Relaxed structures from a DFT study of O at the coincidence interface of Cu(111) with Mo(110)

They can include metastable forms and reference structures, such as a clean host or a free molecule. Learned potentials proposed many of the starting structures, and made any amorphous part.

A periodic cell (Cu120Mo64O), relaxed in r2SCAN with the first 36 atoms held:
185
Lattice="0 8.7579 0 -12.641 0 0 0 0.8356 21.565" pbc="T T T"
Mo -6.315 2.21 18.606
Mo -3.156 2.21 18.606
Mo -12.635 2.297 18.583
Mo -9.477 2.297 18.583
Mo -7.895 4.444 18.608
Mo -4.735 4.381 18.596
Mo -1.576 4.444 18.608
Mo -11.056 4.502 18.569
Mo -6.315 6.589 18.606
Mo -3.156 6.589 18.606
Mo -12.635 6.676 18.583
Mo -9.477 6.676 18.583
Mo -7.895 8.823 18.608
Mo -4.735 8.76 18.596
Mo -1.576 8.823 18.608
Mo -11.056 8.881 18.569
Cu -12.337 0.943 20.82
Cu -9.775 0.943 20.82
Cu -4.735 1.408 20.832
Cu -11.056 3.079 20.787
Cu -12.337 5.322 20.82
Cu -9.775 5.322 20.82
Cu -4.735 5.787 20.832
Cu -11.056 7.458 20.787
Cu -7.267 1.236 20.907
Cu -2.204 1.236 20.907
Cu -8.517 3.266 20.888
Cu -0.954 3.266 20.888
Cu -6.01 3.55 20.863
Cu -3.46 3.55 20.863
Cu -7.267 5.615 20.907
Cu -2.204 5.615 20.907
Cu -8.517 7.645 20.888
Cu -0.954 7.645 20.888
Cu -6.01 7.929 20.863
Cu -3.46 7.929 20.863
Cu -12.34 1.746 1.338
Cu -9.798 1.745 1.337
Cu -11.069 3.92 1.319
Cu -12.339 6.127 1.338
Cu -9.798 6.125 1.338
Cu -11.068 8.298 1.322
Cu -7.25 1.85 1.397
Cu -2.246 1.849 1.397
Cu -4.75 1.901 1.386
Cu -8.521 3.983 1.37
Cu -0.975 3.983 1.367
Cu -5.994 4.079 1.395
Cu -3.503 4.078 1.393
Cu -7.25 6.229 1.398
Cu -2.248 6.23 1.391
Cu -4.75 6.282 1.385
Cu -8.523 8.36 1.372
Cu -0.974 8.361 1.37
Cu -5.997 8.457 1.399
Cu -3.505 8.458 1.394
Cu -11.082 1.06 3.382
Cu -8.546 1.09 3.414
Cu -0.973 1.09 3.423
Cu -12.35 3.261 3.389
Cu -9.816 3.26 3.386
Cu -7.276 3.308 3.444
Cu -2.241 3.305 3.446
Cu -11.083 5.441 3.382
Cu -8.545 5.471 3.417
Cu -0.978 5.473 3.414
Cu -12.347 7.639 3.397
Cu -9.816 7.633 3.394
Cu -2.243 7.685 3.447
Cu -6.016 1.131 3.467
Cu -3.504 1.131 3.466
Cu -4.758 3.326 3.468
Cu -6.015 5.513 3.465
Cu -3.504 5.513 3.458
Cu -7.281 7.683 3.453
Cu -4.762 7.705 3.47
Cu -9.833 0.341 5.443
Cu -11.096 2.533 5.433
Cu -12.362 4.734 5.446
Cu -9.834 4.731 5.444
Cu -12.349 0.348 5.463
Cu -7.3 0.393 5.506
Cu -4.769 0.418 5.541
Cu -2.236 0.389 5.507
Cu -8.567 2.557 5.46
Cu -6.029 2.603 5.525
Cu -3.502 2.599 5.526
Cu -0.972 2.556 5.474
Cu -7.295 4.773 5.501
Cu -4.763 4.8 5.529
Cu -2.241 4.771 5.495
Cu -11.096 6.908 5.454
Cu -8.569 6.931 5.483
Cu -0.975 6.939 5.475
Cu -6.035 6.982 5.534
Cu -3.506 6.98 5.525
Cu -12.364 1.784 7.527
Cu -9.869 1.772 7.479
Cu -7.309 1.9 7.542
Cu -11.137 3.981 7.477
Cu -8.582 4.03 7.501
Cu -0.987 4.005 7.527
Cu -12.369 6.162 7.535
Cu -9.862 6.167 7.53
Cu -11.107 8.326 7.527
Cu -8.592 8.387 7.522
Cu -0.967 8.38 7.543
Cu -4.774 1.934 7.602
Cu -2.238 1.862 7.559
Cu -6.03 4.123 7.575
Cu -3.509 4.103 7.586
Cu -2.243 6.245 7.55
Cu -7.322 6.261 7.569
Cu -4.783 6.316 7.603
Cu -6.049 8.495 7.598
Cu -3.509 8.48 7.59
Cu -9.915 3.26 9.412
Cu -8.552 1.099 9.485
Cu -11.211 0.884 9.606
Cu -1.043 1.033 9.617
Cu -12.429 3.137 9.624
Cu -2.281 3.362 9.617
Cu -7.285 3.49 9.593
Cu -1.04 5.407 9.603
Cu -8.6 5.498 9.597
Cu -9.842 7.584 9.627
Cu -2.264 7.739 9.609
Cu -7.327 7.832 9.642
Cu -3.525 1.312 9.669
Cu -6.059 1.372 9.688
Cu -4.779 3.586 9.712
Cu -11.143 5.32 9.653
Cu -3.526 5.698 9.661
Cu -6.069 5.766 9.7
Cu -12.405 7.478 9.668
Cu -4.78 7.956 9.705
O -9.416 2.198 11.052
Mo -1.557 2.258 11.913
Mo -9.447 4.425 11.909
Mo -6.254 4.382 11.931
Mo -3.118 4.42 11.923
Mo -12.619 4.483 11.899
Mo -7.884 6.597 11.903
Mo -4.7 6.568 11.945
Mo -1.539 6.634 11.905
Mo -10.995 6.67 11.909
Mo -6.245 8.745 11.931
Mo -12.628 8.848 11.908
Mo -3.118 8.77 11.919
Mo -9.432 8.855 11.939
Mo -7.608 2.211 11.97
Mo -4.667 2.194 11.952
Mo -11.236 2.281 11.96
Mo -7.876 4.418 14.13
Mo -1.556 4.444 14.14
Mo -11.031 4.458 14.119
Mo -12.608 6.647 14.123
Mo -9.452 6.631 14.122
Mo -6.299 6.591 14.141
Mo -11.034 8.844 14.127
Mo -7.875 8.803 14.136
Mo -1.556 8.813 14.14
Mo -6.266 2.217 14.184
Mo -3.13 2.226 14.154
Mo -12.639 2.268 14.162
Mo -9.454 2.259 14.184
Mo -4.706 4.407 14.16
Mo -3.131 6.605 14.152
Mo -4.707 8.775 14.156
Mo -7.879 2.245 16.39
Mo -4.717 2.213 16.399
Mo -11.04 2.283 16.373
Mo -1.56 2.252 16.39
Mo -6.3 4.418 16.393
Mo -3.137 4.417 16.393
Mo -12.62 4.468 16.376
Mo -9.459 4.466 16.371
Mo -7.881 6.623 16.376
Mo -4.721 6.595 16.389
Mo -1.558 6.631 16.382
Mo -11.039 6.659 16.361
Mo -12.623 8.836 16.377
Mo -9.461 8.831 16.371
Mo -6.301 8.785 16.394
Mo -3.138 8.796 16.392

A periodic cell (Cu120Mo64O), relaxed in r2SCAN with the first 36 atoms held:
185
Lattice="0 8.7579 0 -12.641 0 0 0 0.8356 21.565" pbc="T T T"
Mo -6.315 2.21 18.606
Mo -3.156 2.21 18.606
Mo -12.635 2.297 18.583
Mo -9.477 2.297 18.583
Mo -7.895 4.444 18.608
Mo -4.735 4.381 18.596
Mo -1.576 4.444 18.608
Mo -11.056 4.502 18.569
Mo -6.315 6.589 18.606
Mo -3.156 6.589 18.606
Mo -12.635 6.676 18.583
Mo -9.477 6.676 18.583
Mo -7.895 8.823 18.608
Mo -4.735 8.76 18.596
Mo -1.576 8.823 18.608
Mo -11.056 8.881 18.569
Cu -12.337 0.943 20.82
Cu -9.775 0.943 20.82
Cu -4.735 1.408 20.832
Cu -11.056 3.079 20.787
Cu -12.337 5.322 20.82
Cu -9.775 5.322 20.82
Cu -4.735 5.787 20.832
Cu -11.056 7.458 20.787
Cu -7.267 1.236 20.907
Cu -2.204 1.236 20.907
Cu -8.517 3.266 20.888
Cu -0.954 3.266 20.888
Cu -6.01 3.55 20.863
Cu -3.46 3.55 20.863
Cu -7.267 5.615 20.907
Cu -2.204 5.615 20.907
Cu -8.517 7.645 20.888
Cu -0.954 7.645 20.888
Cu -6.01 7.929 20.863
Cu -3.46 7.929 20.863
Cu -12.324 1.743 1.341
Cu -9.784 1.74 1.341
Cu -11.055 3.916 1.323
Cu -12.324 6.122 1.339
Cu -9.785 6.12 1.338
Cu -11.054 8.296 1.323
Cu -7.236 1.841 1.394
Cu -2.231 1.845 1.398
Cu -4.734 1.895 1.385
Cu -8.508 3.975 1.369
Cu -0.958 3.978 1.373
Cu -5.979 4.071 1.392
Cu -3.487 4.072 1.395
Cu -7.235 6.222 1.393
Cu -2.229 6.224 1.396
Cu -4.732 6.275 1.382
Cu -8.508 8.354 1.37
Cu -5.979 8.45 1.394
Cu -0.959 8.359 1.37
Cu -3.487 8.452 1.395
Cu -11.053 1.054 3.393
Cu -8.52 1.075 3.417
Cu -0.945 1.085 3.424
Cu -9.789 3.249 3.392
Cu -12.317 3.252 3.403
Cu -7.25 3.291 3.437
Cu -11.055 5.435 3.388
Cu -8.52 5.46 3.41
Cu -0.943 5.463 3.421
Cu -12.319 7.634 3.398
Cu -9.789 7.629 3.394
Cu -7.251 7.671 3.444
Cu -2.21 7.678 3.446
Cu -5.989 1.116 3.462
Cu -3.475 1.12 3.466
Cu -4.73 3.312 3.462
Cu -2.211 3.295 3.452
Cu -5.984 5.499 3.453
Cu -3.471 5.501 3.46
Cu -4.729 7.692 3.466
Cu -9.794 4.713 5.446
Cu -12.309 0.344 5.467
Cu -9.793 0.33 5.463
Cu -7.261 0.364 5.505
Cu -4.73 0.399 5.535
Cu -2.194 0.381 5.506
Cu -11.048 2.52 5.463
Cu -8.528 2.531 5.461
Cu -0.926 2.547 5.485
Cu -5.99 2.579 5.514
Cu -3.46 2.583 5.527
Cu -12.307 4.719 5.465
Cu -7.26 4.749 5.481
Cu -4.718 4.78 5.517
Cu -2.189 4.759 5.503
Cu -11.057 6.905 5.454
Cu -8.528 6.916 5.469
Cu -0.928 6.927 5.476
Cu -5.989 6.957 5.518
Cu -3.453 6.968 5.517
Cu -12.296 1.768 7.549
Cu -9.798 1.752 7.527
Cu -7.266 1.83 7.531
Cu -11.059 3.946 7.536
Cu -8.555 3.974 7.493
Cu -0.912 3.995 7.544
Cu -5.974 4.102 7.542
Cu -12.31 6.15 7.538
Cu -9.823 6.155 7.497
Cu -7.261 6.229 7.536
Cu -11.059 8.326 7.546
Cu -8.546 8.361 7.539
Cu -0.918 8.376 7.536
Cu -4.727 1.913 7.597
Cu -2.179 1.859 7.563
Cu -3.444 4.089 7.576
Cu -2.177 6.238 7.559
Cu -4.701 6.299 7.57
Cu -5.997 8.452 7.591
Cu -3.458 8.472 7.583
Cu -7.212 3.332 9.46
Cu -8.586 5.473 9.454
Cu -0.949 1.041 9.608
Cu -8.507 1.074 9.602
Cu -9.856 3.1 9.596
Cu -2.203 3.385 9.621
Cu -0.963 5.426 9.616
Cu -5.931 5.739 9.622
Cu -12.355 7.506 9.644
Cu -9.798 7.522 9.639
Cu -7.276 7.755 9.626
Cu -2.21 7.769 9.613
Cu -11.058 0.877 9.683
Cu -5.987 1.305 9.677
Cu -3.442 1.318 9.665
Cu -12.359 3.121 9.658
Cu -4.71 3.554 9.678
Cu -11.089 5.28 9.655
Cu -3.443 5.702 9.671
Cu -4.724 7.958 9.713
O -7.878 4.428 11.06
Mo -4.693 2.176 11.93
Mo -1.559 2.23 11.904
Mo -11.066 2.29 11.914
Mo -7.871 2.258 11.926
Mo -3.113 4.396 11.933
Mo -0.003 4.471 11.918
Mo -7.888 6.586 11.932
Mo -4.694 6.567 11.937
Mo -1.557 6.638 11.904
Mo -11.064 6.685 11.908
Mo -9.435 8.846 11.901
Mo -6.326 8.763 11.923
Mo -3.14 8.772 11.928
Mo -12.619 8.85 11.912
Mo -6.064 4.388 11.976
Mo -9.691 4.465 11.964
Mo -6.31 2.223 14.137
Mo -3.141 2.217 14.149
Mo -12.632 2.264 14.138
Mo -9.465 2.27 14.128
Mo -1.568 4.435 14.145
Mo -9.465 6.643 14.127
Mo -6.309 6.594 14.14
Mo -12.633 6.652 14.136
Mo -11.041 8.846 14.124
Mo -7.887 8.81 14.128
Mo -4.732 8.778 14.142
Mo -1.567 8.814 14.144
Mo -7.888 4.432 14.191
Mo -4.701 4.403 14.184
Mo -11.074 4.466 14.165
Mo -3.141 6.606 14.152
Mo -7.889 2.242 16.38
Mo -4.729 2.21 16.393
Mo -11.05 2.278 16.373
Mo -1.569 2.251 16.388
Mo -6.309 4.413 16.394
Mo -3.146 4.415 16.397
Mo -12.632 4.465 16.382
Mo -9.467 4.464 16.38
Mo -7.888 6.636 16.382
Mo -4.727 6.6 16.393
Mo -1.568 6.63 16.388
Mo -11.048 6.668 16.373
Mo -12.629 8.843 16.372
Mo -9.466 8.841 16.367
Mo -6.31 8.793 16.379
Mo -3.149 8.796 16.388

A periodic cell (Cu120Mo64O), relaxed in r2SCAN with the first 36 atoms held:
185
Lattice="0 8.7579 0 -12.641 0 0 0 0.8356 21.565" pbc="T T T"
Mo -6.315 2.21 18.606
Mo -3.156 2.21 18.606
Mo -12.635 2.297 18.583
Mo -9.477 2.297 18.583
Mo -7.895 4.444 18.608
Mo -4.735 4.381 18.596
Mo -1.576 4.444 18.608
Mo -11.056 4.502 18.569
Mo -6.315 6.589 18.606
Mo -3.156 6.589 18.606
Mo -12.635 6.676 18.583
Mo -9.477 6.676 18.583
Mo -7.895 8.823 18.608
Mo -4.735 8.76 18.596
Mo -1.576 8.823 18.608
Mo -11.056 8.881 18.569
Cu -12.337 0.943 20.82
Cu -9.775 0.943 20.82
Cu -4.735 1.408 20.832
Cu -11.056 3.079 20.787
Cu -12.337 5.322 20.82
Cu -9.775 5.322 20.82
Cu -4.735 5.787 20.832
Cu -11.056 7.458 20.787
Cu -7.267 1.236 20.907
Cu -2.204 1.236 20.907
Cu -8.517 3.266 20.888
Cu -0.954 3.266 20.888
Cu -6.01 3.55 20.863
Cu -3.46 3.55 20.863
Cu -7.267 5.615 20.907
Cu -2.204 5.615 20.907
Cu -8.517 7.645 20.888
Cu -0.954 7.645 20.888
Cu -6.01 7.929 20.863
Cu -3.46 7.929 20.863
Cu -12.326 1.751 1.333
Cu -9.782 1.751 1.334
Cu -11.054 3.925 1.317
Cu -12.325 6.129 1.337
Cu -9.783 6.129 1.338
Cu -11.054 8.303 1.318
Cu -7.233 1.857 1.395
Cu -4.734 1.91 1.387
Cu -2.235 1.857 1.394
Cu -8.505 3.99 1.369
Cu -0.962 3.99 1.368
Cu -5.979 4.088 1.394
Cu -3.49 4.087 1.393
Cu -7.236 6.236 1.399
Cu -2.232 6.236 1.399
Cu -4.734 6.29 1.387
Cu -8.505 8.367 1.37
Cu -0.961 8.367 1.369
Cu -5.98 8.464 1.399
Cu -3.488 8.463 1.399
Cu -11.052 1.072 3.372
Cu -8.513 1.104 3.41
Cu -0.951 1.103 3.412
Cu -12.321 3.27 3.383
Cu -9.783 3.27 3.382
Cu -7.244 3.322 3.443
Cu -2.219 3.321 3.444
Cu -11.052 5.444 3.381
Cu -8.517 5.481 3.42
Cu -0.946 5.48 3.422
Cu -12.319 7.646 3.387
Cu -9.785 7.646 3.385
Cu -5.985 1.145 3.468
Cu -3.477 1.145 3.469
Cu -4.731 3.343 3.466
Cu -5.986 5.527 3.466
Cu -3.477 5.526 3.467
Cu -7.25 7.697 3.453
Cu -4.731 7.718 3.475
Cu -2.213 7.696 3.454
Cu -12.309 0.364 5.431
Cu -9.786 0.363 5.431
Cu -11.048 2.555 5.422
Cu -11.048 6.917 5.429
Cu -7.255 0.409 5.507
Cu -4.726 0.437 5.548
Cu -2.198 0.41 5.507
Cu -8.512 2.578 5.457
Cu -5.983 2.623 5.526
Cu -3.471 2.624 5.526
Cu -0.942 2.58 5.457
Cu -12.308 4.738 5.453
Cu -9.787 4.737 5.452
Cu -7.253 4.793 5.505
Cu -4.727 4.821 5.539
Cu -2.201 4.794 5.506
Cu -8.526 6.951 5.478
Cu -5.99 6.999 5.54
Cu -3.464 7 5.54
Cu -0.928 6.952 5.478
Cu -12.32 1.831 7.458
Cu -9.771 1.831 7.458
Cu -7.249 1.906 7.545
Cu -2.203 1.908 7.547
Cu -11.045 3.985 7.532
Cu -8.528 4.037 7.524
Cu -0.922 4.039 7.527
Cu -12.296 6.17 7.514
Cu -9.794 6.168 7.513
Cu -11.045 8.329 7.472
Cu -8.535 8.421 7.519
Cu -0.914 8.423 7.522
Cu -4.726 1.957 7.618
Cu -5.99 4.137 7.59
Cu -3.461 4.137 7.593
Cu -7.269 6.281 7.569
Cu -4.725 6.336 7.622
Cu -2.181 6.282 7.57
Cu -5.993 8.509 7.602
Cu -3.457 8.509 7.604
Cu -11.046 1.058 9.356
Cu -8.495 1.132 9.554
Cu -0.955 1.135 9.555
Cu -12.323 3.205 9.618
Cu -9.766 3.204 9.617
Cu -7.254 3.442 9.612
Cu -2.192 3.444 9.616
Cu -8.511 5.467 9.605
Cu -0.935 5.47 9.607
Cu -12.365 7.538 9.564
Cu -9.724 7.536 9.561
Cu -7.264 7.831 9.631
Cu -2.182 7.834 9.634
Cu -5.996 1.374 9.698
Cu -3.451 1.376 9.699
Cu -4.722 3.618 9.718
Cu -11.045 5.359 9.659
Cu -6.006 5.756 9.692
Cu -3.439 5.758 9.691
Cu -4.722 7.989 9.727
O -11.045 8.982 11.124
Mo -7.859 2.236 11.893
Mo -1.59 2.236 11.897
Mo -11.046 2.255 11.919
Mo -6.3 4.387 11.934
Mo -3.152 4.391 11.934
Mo -12.602 4.474 11.9
Mo -9.49 4.47 11.898
Mo -7.843 6.594 11.905
Mo -4.724 6.555 11.944
Mo -1.606 6.594 11.905
Mo -11.045 6.695 11.945
Mo -6.269 8.769 11.945
Mo -3.181 8.773 11.946
Mo -4.727 2.207 11.951
Mo -9.208 8.806 11.96
Mo -0.239 8.808 11.963
Mo -12.627 2.254 14.115
Mo -9.473 2.253 14.114
Mo -7.896 4.424 14.129
Mo -1.563 4.425 14.13
Mo -11.05 4.459 14.116
Mo -12.633 6.639 14.133
Mo -9.468 6.64 14.132
Mo -6.309 2.224 14.155
Mo -3.151 2.225 14.155
Mo -4.73 4.4 14.163
Mo -6.306 6.591 14.155
Mo -3.152 6.592 14.155
Mo -11.051 8.832 14.187
Mo -7.865 8.808 14.171
Mo -4.731 8.779 14.166
Mo -1.596 8.807 14.172
Mo -4.73 2.214 16.396
Mo -11.051 2.288 16.362
Mo -7.893 2.252 16.387
Mo -1.568 2.252 16.387
Mo -6.314 4.413 16.389
Mo -3.147 4.414 16.39
Mo -12.63 4.458 16.365
Mo -9.471 4.457 16.364
Mo -7.89 6.62 16.387
Mo -4.73 6.592 16.396
Mo -1.572 6.621 16.389
Mo -11.052 6.65 16.367
Mo -12.632 8.84 16.379
Mo -9.47 8.839 16.379
Mo -6.31 8.791 16.398
Mo -3.151 8.791 16.4

A periodic cell (Cu120Mo64O), relaxed in r2SCAN with the first 36 atoms held:
185
Lattice="0 8.7579 0 -12.641 0 0 0 0.8356 21.565" pbc="T T T"
Mo -6.315 2.21 18.606
Mo -3.156 2.21 18.606
Mo -12.635 2.297 18.583
Mo -9.477 2.297 18.583
Mo -7.895 4.444 18.608
Mo -4.735 4.381 18.596
Mo -1.576 4.444 18.608
Mo -11.056 4.502 18.569
Mo -6.315 6.589 18.606
Mo -3.156 6.589 18.606
Mo -12.635 6.676 18.583
Mo -9.477 6.676 18.583
Mo -7.895 8.823 18.608
Mo -4.735 8.76 18.596
Mo -1.576 8.823 18.608
Mo -11.056 8.881 18.569
Cu -12.337 0.943 20.82
Cu -9.775 0.943 20.82
Cu -4.735 1.408 20.832
Cu -11.056 3.079 20.787
Cu -12.337 5.322 20.82
Cu -9.775 5.322 20.82
Cu -4.735 5.787 20.832
Cu -11.056 7.458 20.787
Cu -7.267 1.236 20.907
Cu -2.204 1.236 20.907
Cu -8.517 3.266 20.888
Cu -0.954 3.266 20.888
Cu -6.01 3.55 20.863
Cu -3.46 3.55 20.863
Cu -7.267 5.615 20.907
Cu -2.204 5.615 20.907
Cu -8.517 7.645 20.888
Cu -0.954 7.645 20.888
Cu -6.01 7.929 20.863
Cu -3.46 7.929 20.863
Cu -12.329 1.74 1.343
Cu -9.79 1.738 1.339
Cu -11.06 3.914 1.323
Cu -12.33 6.12 1.34
Cu -9.791 6.119 1.339
Cu -11.059 8.294 1.326
Cu -7.242 1.839 1.392
Cu -2.235 1.841 1.396
Cu -4.738 1.89 1.379
Cu -8.515 3.973 1.368
Cu -0.962 3.976 1.371
Cu -5.985 4.067 1.389
Cu -3.491 4.069 1.391
Cu -7.242 6.218 1.393
Cu -2.235 6.222 1.394
Cu -4.738 6.27 1.382
Cu -8.514 8.351 1.372
Cu -5.986 8.444 1.391
Cu -3.493 8.447 1.394
Cu -0.964 8.356 1.372
Cu -11.063 1.052 3.396
Cu -8.531 1.072 3.413
Cu -5.998 1.107 3.45
Cu -0.954 1.078 3.425
Cu -12.327 3.249 3.403
Cu -9.803 3.247 3.392
Cu -7.264 3.286 3.432
Cu -2.218 3.289 3.445
Cu -11.067 5.433 3.39
Cu -8.534 5.455 3.413
Cu -0.954 5.459 3.422
Cu -12.33 7.631 3.4
Cu -9.8 7.624 3.401
Cu -7.262 7.66 3.444
Cu -2.222 7.667 3.45
Cu -3.484 1.111 3.458
Cu -4.738 3.305 3.451
Cu -5.997 5.489 3.453
Cu -3.48 5.493 3.457
Cu -4.742 7.68 3.464
Cu -12.321 0.337 5.471
Cu -9.808 0.329 5.466
Cu -7.277 0.354 5.486
Cu -4.741 0.383 5.519
Cu -2.208 0.365 5.503
Cu -11.067 2.519 5.468
Cu -8.55 2.529 5.454
Cu -0.939 2.537 5.482
Cu -6.006 2.568 5.491
Cu -3.469 2.57 5.506
Cu -12.324 4.716 5.465
Cu -9.82 4.714 5.451
Cu -7.278 4.74 5.481
Cu -2.2 4.748 5.498
Cu -4.734 4.765 5.51
Cu -11.072 6.903 5.462
Cu -8.546 6.904 5.478
Cu -6.007 6.936 5.523
Cu -3.476 6.947 5.524
Cu -0.941 6.919 5.482
Cu -9.826 1.759 7.532
Cu -7.298 1.83 7.501
Cu -8.603 3.999 7.476
Cu -0.925 3.978 7.543
Cu -6.004 4.074 7.535
Cu -3.448 4.074 7.55
Cu -12.321 6.138 7.547
Cu -9.838 6.147 7.531
Cu -8.567 8.351 7.525
Cu -0.929 8.361 7.542
Cu -12.316 1.758 7.557
Cu -2.193 1.835 7.551
Cu -4.737 1.902 7.553
Cu -11.086 3.938 7.553
Cu -7.298 6.206 7.556
Cu -2.195 6.221 7.559
Cu -4.739 6.259 7.598
Cu -11.074 8.319 7.555
Cu -6.016 8.419 7.554
Cu -3.474 8.445 7.574
Cu -7.406 3.417 9.421
Cu -6.013 1.167 9.526
Cu -8.555 1.046 9.571
Cu -0.976 1.021 9.616
Cu -3.475 1.284 9.637
Cu -9.832 3.125 9.639
Cu -2.209 3.354 9.611
Cu -4.659 3.578 9.598
Cu -0.971 5.399 9.609
Cu -8.571 5.463 9.6
Cu -9.813 7.513 9.64
Cu -2.213 7.738 9.608
Cu -7.299 7.76 9.609
Cu -11.083 0.881 9.685
Cu -12.361 3.098 9.679
Cu -11.09 5.264 9.677
Cu -6.026 5.707 9.676
Cu -3.462 5.687 9.685
Cu -12.357 7.483 9.659
Cu -4.724 7.892 9.693
O -6.25 2.824 10.874
Mo -7.952 2.229 11.929
Mo -1.557 2.228 11.913
Mo -11.028 2.28 11.931
Mo -3.11 4.378 11.942
Mo -12.612 4.482 11.915
Mo -9.471 4.453 11.913
Mo -7.877 6.607 11.903
Mo -4.708 6.555 11.943
Mo -1.546 6.614 11.9
Mo -11.039 6.668 11.916
Mo -6.281 8.675 11.931
Mo -12.611 8.84 11.912
Mo -3.123 8.779 11.921
Mo -9.452 8.859 11.897
Mo -4.625 2.162 11.958
Mo -6.306 4.479 12.039
Mo -12.623 2.267 14.133
Mo -9.471 2.261 14.147
Mo -1.558 4.434 14.139
Mo -11.044 4.465 14.134
Mo -12.622 6.647 14.134
Mo -9.461 6.646 14.129
Mo -3.139 6.602 14.146
Mo -11.045 8.839 14.133
Mo -7.884 8.813 14.134
Mo -4.717 8.781 14.148
Mo -1.556 8.807 14.138
Mo -6.304 2.215 14.167
Mo -3.13 2.217 14.166
Mo -7.884 4.437 14.15
Mo -4.719 4.401 14.161
Mo -6.302 6.624 14.184
Mo -7.889 2.25 16.386
Mo -4.722 2.215 16.394
Mo -11.045 2.284 16.37
Mo -1.564 2.252 16.384
Mo -6.306 4.417 16.392
Mo -3.139 4.421 16.395
Mo -12.626 4.464 16.373
Mo -9.468 4.467 16.381
Mo -7.887 6.632 16.385
Mo -4.724 6.597 16.39
Mo -1.565 6.631 16.382
Mo -11.045 6.663 16.367
Mo -12.626 8.846 16.375
Mo -9.465 8.84 16.373
Mo -6.305 8.8 16.391
Mo -3.143 8.792 16.391
